formula & case & functional & remark & result \\
\hline
wurtzite AlN alloyed with Mg and Hf at 8.33% and 8.33% of the cation sites, respectively & (0001) layer biaxially strained by +1%, one quasi-random Al$_{40}$Mg$_4$Hf$_4$N$_{48}$ structure, one polar domain & r2SCAN+rVV10 & not checked against measurements & elastic constant C11 343 GPa; elastic constant C12 130 GPa; elastic constant C13 115 GPa; elastic constant C33 276 GPa; elastic constant C44 115 GPa \\
wurtzite AlN alloyed with Zn and Hf at 16.7% and 16.7% of the cation sites, respectively & (0001) layer biaxially strained by 0%, one quasi-random Al$_{32}$Zn$_8$Hf$_8$N$_{48}$ structure, one polar domain & GGA-PBEsol & not checked against measurements & elastic constant C11 301 GPa; elastic constant C12 139 GPa; elastic constant C13 122 GPa; elastic constant C33 243 GPa; elastic constant C44 87 GPa \\
wurtzite-structure Al$_{0.67}$Sc$_{0.33}$N with 8.33% of its cation sites occupied by La & (0001) layer biaxially strained by 0%, one quasi-random Al$_{28}$Sc$_{16}$La$_4$N$_{48}$ structure, one polar domain & GGA-PBEsol & not checked against measurements & elastic constant C11 241 GPa; elastic constant C12 135 GPa; elastic constant C13 120 GPa; elastic constant C33 193 GPa; elastic constant C44 77 GPa \\
wurtzite AlN with Mg on 16.7% of the cation sites and Si on 16.7% of the cation sites & (0001) film at +1% biaxial strain, one quasi-random Al32Mg8Si8N48 cell, single domain & r2SCAN+rVV10 & not checked against measurements & elastic constant C11 357 GPa; elastic constant C12 119 GPa; elastic constant C13 104 GPa; elastic constant C33 321 GPa; elastic constant C44 117 GPa \\
wurtzite AlN alloyed with Ca and Hf at 16.7% and 16.7% of the cation sites, respectively & (0001) layer biaxially strained by -3%, one quasi-random Al$_{32}$Ca$_8$Hf$_8$N$_{48}$ structure, one polar domain & GGA-PBEsol & not checked against measurements & elastic constant C11 273 GPa; elastic constant C12 140 GPa; elastic constant C13 122 GPa; elastic constant C33 271 GPa; elastic constant C44 57 GPa \\
polar o-phase HfO$_2$ (Pca2_1) doped with Sc on 6.25% of cation sites, with 1.56% of the O sites vacant for charge compensation and a further 1.56% vacant uncompensated & zero stress, single Hf$_{30}$Sc$_2$O$_{62}$ SQS, single domain, axis 1 ∥ long axis, axis 3 ∥ P (fluorite reference) & GGA-PBEsol & not checked against measurements & elastic constant C11 374 GPa; elastic constant C22 378 GPa; elastic constant C33 376 GPa; elastic constant C23 128 GPa; elastic constant C13 118 GPa; elastic constant C12 149 GPa \\
Zn-substituted polar orthorhombic ZrO$_2$ with Zn on 6.25% of cation sites and 3.12% of the O sites vacant to compensate it & zero stress, single Zr$_{30}$Zn$_2$O$_{62}$ SQS, single domain, axis 1 ∥ long axis, axis 3 ∥ P (fluorite reference) & r²SCAN & not checked against measurements & elastic constant C11 308 GPa; elastic constant C22 361 GPa; elastic constant C33 372 GPa; elastic constant C23 126 GPa; elastic constant C13 95 GPa; elastic constant C12 120 GPa \\
wurtzite AlN with Zn on 8.33% of the cation sites and Zr on 8.33% of the cation sites & (0001) film at +3% biaxial strain, one quasi-random Al40Zn4Zr4N48 cell, single domain & r²SCAN & not checked against measurements & elastic constant C11 313 GPa; elastic constant C12 104 GPa; elastic constant C13 109 GPa; elastic constant C33 242 GPa; elastic constant C44 117 GPa \\